formula, symmetry, system, theory, electron affinity [eV], expt.
Ba5B4O10F2, C2/c, "(100) surface, ending in half a plane of Ba over O, from the bulk band edges", r2SCAN, -1.72, -
PbTi2O6(010) surface, C2/m, "terminated by PbTi2O6 over PbTi2O6, from the bulk band edges", HSE06, 5.63, -
BaB2O4(0001) surface, R-3c, "terminated by Ba over B3O6, from the bulk band edges", r2SCAN, 0.52, -
Ba3Fe2O6, I4/mmm, "(001) surface, ending in O over Ba, from the bulk band edges", HSE06, 1.33, -
K2(OH)Br(001) surface, P21/m, "terminated by K over Br, from the bulk band edges", r2SCAN, 0.46, -
Na(CH4ON2)Cl·H2O(001) surface, C2, "terminated by H2Cl over N, from the bulk band edges", r²SCAN+rVV10, 1.25, -
ZrSe2S, P21/m, "(001) surface, ending in 2 Se over Zr, from the bulk band edges", r²SCAN+rVV10, 5.11, -
wurtzite GaN(21-30) surface, P63mc, "terminated by GaN over GaN, from the bulk band edges", r2SCAN, 3.67, "GaN (wurtzite, P63mc): electron affinity 4.1 eV (298 K)"
Sr3Te2Se, P-3m1, "(10-10) surface, ending in half a plane of SrSe over SrTe, from the bulk band edges", r²SCAN+rVV10, 2.47, -
K2NaTlF6(100) surface, Fm-3m, "terminated by half a plane of K2F2 over NaTlF4, from the bulk band edges", r2SCAN, 2.86, -
HgCdS2, Pmn21, "(010) surface, ending in CdS over CdS, from the bulk band edges", r²SCAN+rVV10, 5.45, -
Mg30CdZnO32, P4/mmm, "(001) surface, ending in Mg8O7 over O, from the bulk band edges", HSE06, 0.13, -